With DD-PBE0 on HSE06 geometries, we obtain for a fluorine substitutional on carbon complexed with an arsenic substitutional on silicon in 4H-silicon carbide (4H polytype, charge +1, spin 1/2, on the hexagonal site of Si and the quasi-cubic site of C, about C1 symmetry, nucleus: Si with 4 C at 1.88 to 1.90 Å, 2.96 Å from the atom with the most spin) a spin density integrated over the atom's Voronoi cell of 0.026 electrons.
Calculations on an oxygen vacancy complexed with a magnesium substitutional on hafnium in ferroelectric orthorhombic hafnium oxide (charge -1, spin 1/2, on the O site with 3 Hf at a mean 2.10 Å, about C1 symmetry, nucleus: Hf with 7 O at 2.04 to 2.27 Å, 3.52 Å from the atom with the most spin) with HSE06 (remark: the electron may be partly the host's own) yield a spin density integrated over the atom's Voronoi cell of 0.006 electrons, a Ns↑ − Ns↓ in the atom's PAW sphere of 0.001 electrons and an atomic d spin population ρd (PAW sphere) of 0.005 electrons.